DFT results

| Crystal | Symmetry | Theory | Formation energy [eV/atom] |
|---|---|---|---|
| La-Au-Cd compound LaAu4Cd2 | I4/mmm | r2SCAN | -0.59 |
| Li5SbSe4 | Immm | r2SCAN | -1.09 |
| La2RuB10 | Pbam | r2SCAN | -0.62 |
| hafnium zirconium nitride (HfZr2N) | Immm | r2SCAN | -1.01 |
| Tl5USe5 | C2/m | r²SCAN+rVV10 | -0.70 |
| copper gold silicide (CuAu8Si2) | Immm | r2SCAN | 0.08 |
| Tl2SnTeS5 | Cmc21 | r²SCAN+rVV10 | -0.32 |
| NaCo(CO3)2 | R-3 | r²SCAN+U | -1.58 |